First-principles data

Calculations on a single Mo adatom on Ru(0001) under 3% of biaxial tension with transition-state theory on RPBE with r2SCAN+rVV10's prefactor (remark: not checked against measurements) yield a rate per path of hopping in the easiest direction (25 °C) of 6500 s⁻¹, a rate per path of hopping in the easiest direction (100 °C) of 350000 s⁻¹, a rate per path of hopping in the easiest direction (250 °C) of 3.3e+07 s⁻¹ and a rate per path of hopping in the easiest direction (400 °C) of 4.1e+08 s⁻¹.
With r2SCAN with HSE06 band edges, we obtain for the $\mathrm{Bi_{La}}$ defect in cubic lanthanum oxide (8a site, CN = 6 (O), d$_{avg}$ = 2.45 Å) a highest stable charge of 2 e and a lowest stable charge of -2 e.
Calculations on single Cs adatom on freestanding single-layer h-BN with an B-centred tetravacancy (central B and its three neighbours removed) with HSE06+rVV10 on r2SCAN+rVV10 geometries (remark: the same calculation in r2SCAN+rVV10 missed its lab check) yield a binding energy (at its deepest site, against the free atom, positive if bound) of 0.90 eV, an energy relative to the free atom (at the transition state for passing through) of 5.62 eV, an energy relative to an adatom on the pristine sheet (at its deepest site) of -0.62 eV and an energy relative to an adatom on the pristine sheet (at the transition state for passing through) of 5.90 eV.
Calculations on the aqueous cleavage of the Si-Cl bond of Si(OSiH3)2(OH)-Cl (a cluster model of SiO2 with leftover Cl) by acid hydrolysis with H3O⁺ (3 additional explicit water molecules, 1 M etchant, associative mechanism) with LC-ωPBE-D3(BJ)/SMD//B3LYP-D4 (remark: this method missed its lab check; probably too high, as the hydronium must stay beside the bond) yield a Gibbs energy of the reactant complex relative to the separated reactants (25 °C) of 36.7 kJ/mol, a Gibbs energy of the first transition state relative to the separated reactants (Si-O forms, 25 °C) of 69.5 kJ/mol, a Gibbs energy of the intermediate relative to the separated reactants (adduct, 25 °C) of 61.6 kJ/mol, a Gibbs energy of the second transition state relative to the separated reactants (Si-Cl breaks and H transfer, 25 °C) of 74.5 kJ/mol and a Gibbs energy of the product complex relative to the separated reactants (25 °C) of 36.5 kJ/mol.